DFT results

We ran RPBE on B2 N1 P1 (P3m1) (under +1.8% shear between [11-20] and [1-100]) and found that its calculated band gap is 0.47 eV.

When otavite (CdCO3) (R-3c) (+0.75% uniaxial strain along [0001]) is calculated with HSE, the calculated band gap is 4.77 eV.